r²SCAN run on AgBSe2 (#122) finished: energy of formation = -0.13 eV per atom
r²SCAN run on O6Pb4Ti (#9) finished: elastic constant (C46) = 1.0 GPa
r2SCAN and HSE06 run on olivine iron thiosilicate finished: electronic permittivity = 6.39, ionic permittivity = 4.69, refractive index = 2.53, birefringence = 0.121, reflectance below the gap = 0.188, electronic polarisability = 19.5 Å³ per formula unit
PBEsol + SOC run on Ta4NbW (P4/mmm) finished: superconducting gap = 0.59 meV, gap spread = 35 %, London penetration depth = 36 nm, coherence length = 120 nm, Sommerfeld coefficient with phonon enhancement = 26 mJ/(K² mol of formula units), states of both spins at Fermi level = 1.08 per eV per atom